Computed values

* gaseous Ti(NHtBu)(OMe)3⁺, doublet, cation of: (tert-butylamido)trimethoxotitanium: ωB97X-D3(BJ) Ti–N distance 2.106 Å, distance from central Ti to ligand O 1.750 Å, smallest N–Ti–O bond angle 103 deg, max. bond angle N-Ti-O 107 deg, θ_min(O–Ti–O) 113 deg, largest O–Ti–O bond angle 114 deg